First-principles data

- gas-phase reaction MoO2(OMe)2 → MoO2(OMe) + OMe: ωB97M-V//PBE0-D3(BJ) (remark: not checked against measurements) bond dissociation energy at 298 K (as an enthalpy) 390.9 kJ/mol, reaction Gibbs free energy at 298 K and 1 bar 337 kJ/mol, reaction Gibbs free energy at 500 K and 1 bar 299 kJ/mol, reaction Gibbs free energy at 700 K and 1 bar 262 kJ/mol
- interstitial H near the interface of SiO2 on Si0.75Ge0.25(001) strained to Si, 1.9 Å into the amorphous SiO2 from interface 2, bonded to 1 O at charge +1, bonded to 1 Si at charge -1: HSE (remark: one site in one model; its depth differs with its charge) spin-only total magnetic moment of the supercell, charge state -1 0.00 μB, nearest-neighbour distance of the H atom (H–Si), q = -1 1.526 Å, IAO atomic charge of H for the defect in charge state -1 -0.26 e
- TaC [Fm-3m], Ni on C's site, rich limits set by the pure elements or spontaneous vacancies, ignoring other compounds: optB86b-vdW on r2SCAN geometries (remark: not checked against measurements) E_sol(Ni), Ta-rich, μ_Ni = E_bulk(Ni) 1.72 eV, E_sol(Ni), C-rich, μ_Ni = E_bulk(Ni) 2.31 eV
- α-cristobalite SiO2(101) with 4.9 single silanols per nm², Al atom (bonded to 3 F, and to O of the surface) of intact adsorbed AlF3, coverage 0.61 per nm²: r2SCAN ΔSCF on r2SCAN+rVV10 geometries (remark: its lab check passed, but had no case like this; its calibration, in a metal, may not carry over) Al 2p3/2 binding energy (referenced to the vacuum level of the adsorbate-free surface, calibrated to one measured line) 81.19 eV